Simulation summary

Within DFT-LDA, the (0001) facet of low quartz (SiO2) (5.5 Å thick) (remark: doubtful: it includes the strain energy of another functional's geometry) is found to have a surface energy of 2.45 J/m2. When SiO2 (quartz, P3121) is measured, the mean surface energy is 0.78 J/m² (powder).
Within MACE-MPA-0+D3(BJ) (machine-learned potential), the (110) surface of AlN (F-43m) (6.2 Å film) is found to have a surface energy of 2.62 J/m2.